Calculated properties

1. gaseous IrHCl, name: chlorohydridoiridium: ωB97M-V//ωB97X-D3(BJ) Ir 5d component of the MO emptied upon vertical ionization 78 %, Cl 3p component of the MO emptied upon vertical ionization 21 %, r_rms (ionized orbital, vertical ionization) 1.4 Å
2. gaseous IrH(PF3), name: hydrido(trifluorophosphine)iridium: ωB97M-V//ωB97X-D3(BJ) Ir 5d component of the MO emptied upon vertical ionization 76 %, Ir 6s component of the MO emptied upon vertical ionization 20 %, r_rms (ionized orbital, vertical ionization) 1.3 Å
3. gaseous Ir(CO)(N2), name: carbonyl(dinitrogen)iridium: ωB97M-V//ωB97X-D3(BJ) Ir 5d component of the MO emptied upon vertical ionization 48 %, Ir 6s component of the MO emptied upon vertical ionization 48 %, r_rms (ionized orbital, vertical ionization) 1.5 Å
4. gaseous IrH2F2, name: difluorodihydridoiridium: ωB97M-V//ωB97X-D3(BJ) Ir 5d component of the MO emptied upon vertical ionization 71 %, F 2p component of the MO emptied upon vertical ionization 29 %, r_rms (ionized orbital, vertical ionization) 1.3 Å
5. gaseous Ir(PH3), name: (phosphine)iridium: ωB97M-V//ωB97X-D3(BJ) Ir 5d component of the MO emptied upon vertical ionization 51 %, Ir 6s component of the MO emptied upon vertical ionization 42 %, P 3p component of the MO emptied upon vertical ionization 5 %, r_rms (ionized orbital, vertical ionization) 1.5 Å
6. gaseous Ir(NH2), name: amidoiridium: ωB97M-V//ωB97X-D3(BJ) (remark: not a one-electron transition, so may not be a spectrum's first strong band) Ir 5d component of the MO emptied upon vertical ionization 100 %, r_rms (ionized orbital, vertical ionization) 1.0 Å
7. gaseous IrF2(NH2), name: amidodifluoroiridium: ωB97M-V//ωB97X-D3(BJ) Ir 5d component of the MO emptied upon vertical ionization 80 %, F 2p component of the MO emptied upon vertical ionization 19 %, r_rms (ionized orbital, vertical ionization) 1.2 Å
8. gaseous IrCl2Br2, name: dibromodichloroiridium: ωB97M-V//ωB97X-D3(BJ) (remark: a ground state's spin is unsure; spin-contaminated) Ir 5d component of the MO emptied upon vertical ionization 47 %, Cl 3p component of the MO emptied upon vertical ionization 32 %, Br 4p component of the MO emptied upon vertical ionization 20 %, r_rms (ionized orbital, vertical ionization) 2.0 Å
9. gaseous Ir(SiH3)(CO), name: carbonyl(silyl)iridium: ωB97M-V//ωB97X-D3(BJ) Ir 5d component of the MO emptied upon vertical ionization 77 %, Ir 6s component of the MO emptied upon vertical ionization 19 %, r_rms (ionized orbital, vertical ionization) 1.3 Å
10. gaseous Ir(acac)2, name: bis(acetylacetonato)iridium: ωB97M-V//ωB97X-D3(BJ) Ir 5d component of the MO emptied upon vertical ionization 82 %, C 2p component of the MO emptied upon vertical ionization 14 %, r_rms (ionized orbital, vertical ionization) 1.6 Å
11. gaseous Ir(EtCp), name: (ethylcyclopentadienyl)iridium: ωB97M-V//ωB97X-D3(BJ) Ir 5d component of the MO emptied upon vertical ionization 43 %, C 2p component of the MO emptied upon vertical ionization 38 %, Ir 6s component of the MO emptied upon vertical ionization 13 %, portion of the vertically ionised orbital falling outside the shells occupied in the free atoms 5 %, r_rms (ionized orbital, vertical ionization) 1.9 Å
12. gaseous Ir(acac)(cod), name: (acetylacetonato)(1,5-cyclooctadiene)iridium: ωB97M-V//ωB97X-D3(BJ) Ir 5d component of the MO emptied upon vertical ionization 82 %, Ir 6s component of the MO emptied upon vertical ionization 8 %, r_rms (ionized orbital, vertical ionization) 1.3 Å
13. gaseous IrF(CO)2, name: dicarbonylfluoroiridium: ωB97M-V//ωB97X-D3(BJ) Ir 5d component of the MO emptied upon vertical ionization 71 %, Ir 6s component of the MO emptied upon vertical ionization 23 %, r_rms (ionized orbital, vertical ionization) 1.3 Å
14. gaseous Ir(OAc)3, name: tris(acetato)iridium: ωB97M-V//ωB97X-D3(BJ) Ir 5d component of the MO emptied upon vertical ionization 80 %, O 2p component of the MO emptied upon vertical ionization 15 %, r_rms (ionized orbital, vertical ionization) 1.3 Å
15. gaseous Ir(allyl)(CO)3, name: (allyl)tricarbonyliridium: ωB97M-V//ωB97X-D3(BJ) Ir 5d component of the MO emptied upon vertical ionization 45 %, C 2p component of the MO emptied upon vertical ionization 26 %, C 2s component of the MO emptied upon vertical ionization 12 %, O 2p component of the MO emptied upon vertical ionization 8 %, portion of the vertically ionised orbital falling outside the shells occupied in the free atoms 5 %, r_rms (ionized orbital, vertical ionization) 1.8 Å